DFT results

We ran PET-OMat-S (machine-learned potential) on MnFe3Ge4 (R3) and found that its C44 is 72.51 GPa, its Poisson's ratio from the Hill-averaged bulk and shear moduli is 0.243, its aggregate compressional wave velocity VP is 5.246 km/s, its speed of sound (shear waves, polycrystal) is 3.055 km/s and its Debye temperature ΘD from the average sound velocity is 429.5 K.

We ran PET-OMat-S (machine-learned potential) on CrIr4Rh2Pd (P-4m2) and found that its C44 is 187.7 GPa, its Poisson's ratio from the Hill-averaged bulk and shear moduli is 0.254, its aggregate compressional wave velocity VP is 5.406 km/s, its speed of sound (shear waves, polycrystal) is 3.103 km/s and its Debye temperature ΘD from the average sound velocity is 424.8 K.

When ZrPd2Co (P4/mmm) is calculated with MACE-MPA-0 (machine-learned potential), the C44 is 96.99 GPa, the Poisson's ratio from the Hill-averaged bulk and shear moduli is 0.296, the aggregate compressional wave velocity VP is 5.445 km/s, the speed of sound (shear waves, polycrystal) is 2.929 km/s and the Debye temperature ΘD from the average sound velocity is 390.7 K.

We ran PET-OMat-S (machine-learned potential) on WCoNi2Al4 (P4/mmm, No. 123) (remark: doubtful: it relaxed to a cell whose proportions differ from the given one's by over 8%) and found that its C44 is 112.7 GPa, its Poisson's ratio from the Hill-averaged bulk and shear moduli is 0.344, its aggregate compressional wave velocity VP is 5.638 km/s, its speed of sound (shear waves, polycrystal) is 2.747 km/s and its Debye temperature ΘD from the average sound velocity is 391.7 K.

When Cr2Pt3Cu (P4/mmm, No. 123) is calculated with PET-OMat-S (machine-learned potential), the C44 is 113.8 GPa, the Poisson's ratio from the Hill-averaged bulk and shear moduli is 0.284, the aggregate compressional wave velocity VP is 4.674 km/s, the speed of sound (shear waves, polycrystal) is 2.567 km/s and the Debye temperature ΘD from the average sound velocity is 356.7 K.

We ran MACE-MPA-0 (machine-learned potential) on InCuO (R-3m, No. 166) (remark: doubtful: it relaxed to a cell whose proportions differ from the given one's by over 8%) and found that its C44 is 2.22 GPa and its Poisson's ratio from the Hill-averaged bulk and shear moduli is 0.444.

We ran DFT (r2SCAN) on Ca6IrO (P-31m, No. 162) and found that its C44 is 5.81 GPa, its Poisson's ratio from the Hill-averaged bulk and shear moduli is 0.336, its aggregate compressional wave velocity VP is 3.502 km/s, its speed of sound (shear waves, polycrystal) is 1.742 km/s and its Debye temperature ΘD from the average sound velocity is 183.4 K.

When Ca2ZnWO6 (R3, No. 146) is calculated with MACE-MPA-0 (machine-learned potential), the C44 is 40.58 GPa, the Poisson's ratio from the Hill-averaged bulk and shear moduli is 0.316, the aggregate compressional wave velocity VP is 5.433 km/s, the speed of sound (shear waves, polycrystal) is 2.817 km/s and the Debye temperature ΘD from the average sound velocity is 404.9 K.

When In3Ga2N4As (I-4m2, No. 119) is calculated with PET-OMat-S (machine-learned potential), the C44 is 17.47 GPa, the Poisson's ratio from the Hill-averaged bulk and shear moduli is 0.383, the theoretical Vickers hardness (Hv, empirical model) is 4.079 GPa, the aggregate compressional wave velocity VP is 4.764 km/s, the speed of sound (shear waves, polycrystal) is 2.076 km/s and the Debye temperature ΘD from the average sound velocity is 275.4 K.

When Pd6AuPt (P4/mmm, No. 123) is calculated with EAM (force field), the C44 is 68.88 GPa, the Poisson's ratio from the Hill-averaged bulk and shear moduli is 0.379, the aggregate compressional wave velocity VP is 4.219 km/s, the speed of sound (shear waves, polycrystal) is 1.862 km/s and the Debye temperature ΘD from the average sound velocity is 254.0 K.

When Ni2Cu2Zn (R-3m, No. 166) is calculated with PET-OMat-S (machine-learned potential), the C44 is 47.20 GPa, the Poisson's ratio from the Hill-averaged bulk and shear moduli is 0.329, the aggregate compressional wave velocity VP is 5.105 km/s, the speed of sound (shear waves, polycrystal) is 2.579 km/s and the Debye temperature ΘD from the average sound velocity is 378.7 K.

When CaAu4In2 (I4/mmm, No. 139) is calculated with PET-OMAD-S (machine-learned potential), the C44 is 12.80 GPa, the Poisson's ratio from the Hill-averaged bulk and shear moduli is 0.389, the aggregate compressional wave velocity VP is 3.123 km/s, the speed of sound (shear waves, polycrystal) is 1.334 km/s and the Debye temperature ΘD from the average sound velocity is 164.9 K.

We ran MACE-MPA-0 (machine-learned potential) on MoCo2CuAl4 (R-3m) and found that its C44 is 57.18 GPa, its Poisson's ratio from the Hill-averaged bulk and shear moduli is 0.342, its aggregate compressional wave velocity VP is 6.258 km/s, its speed of sound (shear waves, polycrystal) is 3.064 km/s and its Debye temperature ΘD from the average sound velocity is 438.3 K.

When FeCo2Ni9 (P4/mmm) is calculated with DFT (PBEsol), the C44 is 157.1 GPa, the Poisson's ratio from the Hill-averaged bulk and shear moduli is 0.292, the aggregate compressional wave velocity VP is 6.433 km/s, the speed of sound (shear waves, polycrystal) is 3.487 km/s and the Debye temperature ΘD from the average sound velocity is 529.7 K.

When Mg5RhCu (P4/mmm, No. 123) (fixed Mg5RhAg cell) is calculated with PET-OMAD-S (machine-learned potential), the C44 is 32.72 GPa, the Poisson's ratio from the Hill-averaged bulk and shear moduli is 0.292, the aggregate compressional wave velocity VP is 4.732 km/s, the speed of sound (shear waves, polycrystal) is 2.563 km/s and the Debye temperature ΘD from the average sound velocity is 316.9 K.

When ScBiS3 (R3c, No. 161) is calculated with PET-OMAD-S (machine-learned potential), the C44 is 31.79 GPa, the Poisson's ratio from the Hill-averaged bulk and shear moduli is 0.328, the aggregate compressional wave velocity VP is 4.427 km/s, the speed of sound (shear waves, polycrystal) is 2.240 km/s and the Debye temperature ΘD from the average sound velocity is 261.5 K.

We ran PET-OMAD-S (machine-learned potential) on Y3Rh2AuIn3 (P-62m, No. 189) and found that its C44 is 47.52 GPa, its Poisson's ratio from the Hill-averaged bulk and shear moduli is 0.350, its aggregate compressional wave velocity VP is 3.947 km/s, its speed of sound (shear waves, polycrystal) is 1.895 km/s and its Debye temperature ΘD from the average sound velocity is 229.5 K.

We ran MACE-MPA-0 (machine-learned potential) on CoGa2Al6 (P-62m) and found that its C44 is 25.07 GPa, its Poisson's ratio from the Hill-averaged bulk and shear moduli is 0.378, its aggregate compressional wave velocity VP is 5.079 km/s, its speed of sound (shear waves, polycrystal) is 2.253 km/s and its Debye temperature ΘD from the average sound velocity is 302.1 K.

We ran MACE-MPA-0 (machine-learned potential) on NaAg2InCl6 (R3) and found that its C44 is 4.78 GPa, its Poisson's ratio from the Hill-averaged bulk and shear moduli is 0.391, its aggregate compressional wave velocity VP is 3.049 km/s, its speed of sound (shear waves, polycrystal) is 1.288 km/s and its Debye temperature ΘD from the average sound velocity is 146.8 K.

We ran MACE-MPA-0 (machine-learned potential) on Sc2FeAl4Ge2 (I4/mmm, No. 139) and found that its C44 is 44.70 GPa, its Poisson's ratio from the Hill-averaged bulk and shear moduli is 0.259, its aggregate compressional wave velocity VP is 6.334 km/s, its speed of sound (shear waves, polycrystal) is 3.611 km/s and its Debye temperature ΘD from the average sound velocity is 463.3 K.

We ran rev-vdW-DF2 on H2Mn2O3 (P-3m1, No. 164) (fixed H2Zn2O3 cell) and found that its C44 is 3.58 GPa and its largest local magnetic moment (spin contribution) is 4.358 μB.

We ran PET-OMat-S (machine-learned potential) on Co2Al2Cu3 (I4mm, No. 107) and found that its C44 is 116.2 GPa and its Poisson's ratio from the Hill-averaged bulk and shear moduli is 0.356.

When In4Ga2Sb3As3 (P-4m2, No. 115) is calculated with GAM, the C44 is 29.91 GPa, the Poisson's ratio from the Hill-averaged bulk and shear moduli is 0.233, the theoretical Vickers hardness (Hv, empirical model) is 3.618 GPa, the aggregate compressional wave velocity VP is 3.685 km/s, the speed of sound (shear waves, polycrystal) is 2.175 km/s and the Debye temperature ΘD from the average sound velocity is 224.9 K.

We ran PET-MAD-S 1.6 (machine-learned potential) on RbNa2P (R3m, No. 160) and found that its C44 is 4.60 GPa, its Poisson's ratio from the Hill-averaged bulk and shear moduli is 0.229, its aggregate compressional wave velocity VP is 3.744 km/s, its speed of sound (shear waves, polycrystal) is 2.220 km/s and its Debye temperature ΘD from the average sound velocity is 228.8 K.